compound; system; theory; remark; monolayer thickness (from the uncoated surface's top atom to the molecules', not counting H) [Å]
bare rutile TiO2(110); ordered monolayer of the phosphonic acid C12H24F3O3P (R-PO(OH)2 → RPO3H* + H*, R = 12,12,12-trifluorododecyl, H* on a surface anion), 2.61 molecules/nm², 1 per cell; rev-vdW-DF2; "this kind of calculation missed its lab check; sensitive to the slab's thickness"; 10.4